{"compound": "pyrochlore calcium pyroantimonate", "method": "r²SCAN shifted to the HSE06 gap", "n_∞": 1.90, "high-frequency relative permittivity": 3.63, "589 nm refractive index": 1.91, "direct-transition absorption onset at α = 1 × 10⁴ cm⁻¹ [eV]": 1.50, "computed absorption threshold measured from the band-gap energy [eV]": 0.06, "direct-transition absorption onset at α = 10 × 10⁴ cm⁻¹ [eV]": 5.26}
{"compound": "OsBi2SrO8", "space_group": "Cmmm", "method": "r²SCAN shifted to the HSE06 gap + SOC", "n_∞": 3.76, "high-frequency relative permittivity": 14.2, "589 nm refractive index": 2.00, "zero-frequency electronic birefringence Δn(0)": 1.727, "Δn at 589 nm": 1.841, "direct-transition absorption onset at α = 1 × 10⁴ cm⁻¹ [eV]": 0.72}
{"compound": "C5H3N3O2", "space_group": "P21/c", "method": "r²SCAN+rVV10 shifted to the HSE06 gap", "n_∞": 1.81, "high-frequency relative permittivity": 3.27, "589 nm refractive index": 1.86, "zero-frequency electronic birefringence Δn(0)": 0.544, "Δn at 589 nm": 0.602, "constringence": 20}
{"compound": "ditantalum pentoxide", "space_group": "Cmcm", "method": "r²SCAN shifted to the HSE06 gap", "n_∞": 2.01, "high-frequency relative permittivity": 4.03, "589 nm refractive index": 2.05, "zero-frequency electronic birefringence Δn(0)": 0.098, "Δn at 589 nm": 0.101, "constringence": 33, "measured": "Ta2O5 (phase not stated): refractive index 2.28 (at 400 nm), electronic permittivity 4.84 (refractive index squared)"}
{"compound": "C16H13BN2", "space_group": "P2_1", "method": "r²SCAN+rVV10 shifted to the HSE06 gap", "n_∞": 1.93, "high-frequency relative permittivity": 3.72, "589 nm refractive index": 2.04, "zero-frequency electronic birefringence Δn(0)": 0.364, "Δn at 589 nm": 0.445, "constringence": 9.8}
{"compound": "VTaTl6S8", "space_group": "P-43m", "method": "r²SCAN+rVV10 shifted to the HSE06 gap", "n_∞": 2.67, "high-frequency relative permittivity": 7.11, "589 nm refractive index": 2.92, "constringence": 7.1, "direct-transition absorption onset at α = 1 × 10⁴ cm⁻¹ [eV]": 2.77, "computed absorption threshold measured from the band-gap energy [eV]": 0.00}
{"compound": "C9H9N3O4", "space_group": "P-1", "method": "r²SCAN+rVV10 shifted to the HSE06 gap", "n_∞": 1.68, "high-frequency relative permittivity": 2.84, "589 nm refractive index": 1.72, "zero-frequency electronic birefringence Δn(0)": 0.316, "Δn at 589 nm": 0.347, "constringence": 31}
{"compound": "MnLiF4", "space_group": "P2_1/c", "method": "r²SCAN+U shifted to the HSE06 gap", "n_∞": 1.56, "high-frequency relative permittivity": 2.44, "589 nm refractive index": 1.59, "zero-frequency electronic birefringence Δn(0)": 0.070, "Δn at 589 nm": 0.065, "constringence": 28}
{"compound": "Na2MgMnF6", "space_group": "P21/c", "method": "r²SCAN+U shifted to the HSE06 gap", "n_∞": 1.40, "high-frequency relative permittivity": 1.96, "589 nm refractive index": 1.41, "zero-frequency electronic birefringence Δn(0)": 0.002, "Δn at 589 nm": 0.002, "constringence": 94}
{"compound": "NpAuRb2O6", "space_group": "I4/mmm", "method": "r²SCAN shifted to the HSE06 gap", "n_∞": 2.30, "high-frequency relative permittivity": 5.28, "589 nm refractive index": 2.52, "zero-frequency electronic birefringence Δn(0)": 0.502, "Δn at 589 nm": 0.741, "direct-transition absorption onset at α = 1 × 10⁴ cm⁻¹ [eV]": 3.01}
{"compound": "sodium nickel carbonophosphate", "space_group": "P2_1/m", "method": "r²SCAN+U shifted to the HSE06 gap", "n_∞": 1.59, "high-frequency relative permittivity": 2.53, "589 nm refractive index": 1.61, "zero-frequency electronic birefringence Δn(0)": 0.077, "Δn at 589 nm": 0.080, "constringence": 59}
{"compound": "RbBa2TaO5", "space_group": "Immm", "method": "r²SCAN shifted to the HSE06 gap", "n_∞": 1.93, "high-frequency relative permittivity": 3.74, "589 nm refractive index": 1.98, "zero-frequency electronic birefringence Δn(0)": 0.063, "Δn at 589 nm": 0.068, "constringence": 33}
{"compound": "BeZnSe2", "space_group": "P-4m2", "method": "r²SCAN shifted to the HSE06 gap", "n_∞": 2.41, "high-frequency relative permittivity": 5.79, "589 nm refractive index": 2.51, "zero-frequency electronic birefringence Δn(0)": 0.025, "Δn at 589 nm": 0.026, "constringence": 18}
{"compound": "La2O4", "space_group": "C2/m", "method": "r²SCAN shifted to the HSE06 gap", "n_∞": 1.96, "high-frequency relative permittivity": 3.83, "589 nm refractive index": 1.99, "zero-frequency electronic birefringence Δn(0)": 0.082, "Δn at 589 nm": 0.089, "constringence": 41}
{"compound": "C15H15BrN2O3", "space_group": "P-1", "method": "r²SCAN+rVV10 shifted to the HSE06 gap", "n_∞": 1.78, "high-frequency relative permittivity": 3.16, "589 nm refractive index": 1.83, "zero-frequency electronic birefringence Δn(0)": 0.355, "Δn at 589 nm": 0.427, "constringence": 19}
{"compound": "lanthanum sesquioxide", "space_group": "R-3c", "method": "r²SCAN shifted to the HSE06 gap", "n_∞": 1.99, "high-frequency relative permittivity": 3.95, "589 nm refractive index": 2.03, "zero-frequency electronic birefringence Δn(0)": 0.027, "Δn at 589 nm": 0.027, "constringence": 36, "measured": "La2O3 (P-3m1): refractive index 2.03 (at 589 nm), electronic permittivity 4 (from refractive index squared)"}
{"compound": "C9H13N3OSSn", "space_group": "P21", "method": "r²SCAN+rVV10 shifted to the HSE06 gap", "n_∞": 1.78, "high-frequency relative permittivity": 3.17, "589 nm refractive index": 1.86, "zero-frequency electronic birefringence Δn(0)": 0.355, "Δn at 589 nm": 0.491, "constringence": 9.6}
{"compound": "ScEuLi2F8", "space_group": "I-4", "method": "r²SCAN shifted to the HSE06 gap", "n_∞": 1.47, "high-frequency relative permittivity": 2.15, "589 nm refractive index": 1.47, "zero-frequency electronic birefringence Δn(0)": 0.013, "Δn at 589 nm": 0.014, "constringence": 110}
{"compound": "PaTmPb2S6", "space_group": "R3", "method": "r²SCAN+rVV10 shifted to the HSE06 gap", "n_∞": 2.64, "high-frequency relative permittivity": 7.00, "589 nm refractive index": 2.86, "zero-frequency electronic birefringence Δn(0)": 0.085, "Δn at 589 nm": 0.102, "constringence": 9.1}
{"compound": "VTiS3", "space_group": "R-3", "method": "r²SCAN shifted to the HSE06 gap", "n_∞": 4.18, "high-frequency relative permittivity": 17.5, "589 nm refractive index": 2.99, "zero-frequency electronic birefringence Δn(0)": 0.131, "Δn at 589 nm": 0.659, "direct-transition absorption onset at α = 1 × 10⁴ cm⁻¹ [eV]": 1.15}
{"compound": "tristrontium diphosphide", "space_group": "P-3m1", "method": "r²SCAN+rVV10 shifted to the HSE06 gap", "n_∞": 2.66, "high-frequency relative permittivity": 7.10, "589 nm refractive index": 3.40, "zero-frequency electronic birefringence Δn(0)": 0.049, "Δn at 589 nm": 0.382, "direct-transition absorption onset at α = 1 × 10⁴ cm⁻¹ [eV]": 1.86}
{"compound": "CsLiInBr3", "space_group": "P21/m", "method": "r²SCAN+rVV10 shifted to the HSE06 gap", "n_∞": 1.81, "high-frequency relative permittivity": 3.27, "589 nm refractive index": 1.87, "zero-frequency electronic birefringence Δn(0)": 0.036, "Δn at 589 nm": 0.045, "constringence": 18}
{"compound": "YLa3Tl4S8", "space_group": "R-3m", "method": "r²SCAN+rVV10 shifted to the HSE06 gap", "n_∞": 2.55, "high-frequency relative permittivity": 6.51, "589 nm refractive index": 2.74, "zero-frequency electronic birefringence Δn(0)": 0.024, "Δn at 589 nm": 0.032, "direct-transition absorption onset at α = 1 × 10⁴ cm⁻¹ [eV]": 3.15}
{"compound": "Ag2RbF3", "space_group": "Pmmn", "method": "r²SCAN shifted to the HSE06 gap", "n_∞": 1.70, "high-frequency relative permittivity": 2.88, "589 nm refractive index": 1.73, "zero-frequency electronic birefringence Δn(0)": 0.032, "Δn at 589 nm": 0.045, "direct-transition absorption onset at α = 1 × 10⁴ cm⁻¹ [eV]": 3.44}